With vdW-DF-C09, we obtain for stannite-type Cu2CdSiTe4 an atomic volume of 27.7 A^3/atom.
Calculations on Ga4PAs3 (#115) with r2SCAN meta-GGA yield a softest optical mode frequency at q = 0 (negative if unstable) of 73.16 cm-1, an isotropic average of the lattice thermal conductivity tensor at 300 K of 36.35 W/(m K), a 300 K lattice thermal conductivity (LTC) transverse to the c axis of 38.56 W/(m K), a lattice thermal conductivity in the c direction at 300 K of 31.94 W/(m K) and an isotopically pure lattice thermal conductivity κ_pure at 300 K, averaged over x, y and z of 37.17 W/(m K).
With DFT (PBEsol), we obtain for La2O3 (lanthanum oxide) (#60) a ΔEf of -3.41 eV atom⁻¹. When La2O3 (A-type hexagonal, P-3m1) is measured, the formation enthalpy is -1793.7 kJ/mol.
Calculations on Ti4RuPd (P4/mmm) (-1% biaxial strain in the (001) plane) with MS-PBEl yield an atomic volume of 15.5 A^3/atom.
Calculations on B4PAs2Sb (#160) (+1% isotropic strain within the (11-20) plane) with DFT-LDA yield a calculated min. direct gap of 1.621 eV.
With rMS-RPBEl, we obtain for MgRuIrSn (#44) an electronic DOS in a window of about ±0.4 eV centered on the Fermi energy of 0.445 states/eV per atom.
Calculations on VS2 (vanadium disulfide) (#136) with r2SCAN meta-GGA yield a lattice parameter a of 5.701 Å, a length of lattice vector c of 3.202 Å, a mass density of 3.672 g/cm3, a mean nearest-neighbour distance of 2.291 Å and an average distance between V and its 6 nearest neighbours of 2.325 Å.
With EAM (force field), we obtain for ZrTiAu (#107) (remark: doubtful: it relaxed to a cell whose proportions differ from the given one's by over 8%) a softest optical mode frequency at q = 0 (negative if unstable) of 84.62 cm-1.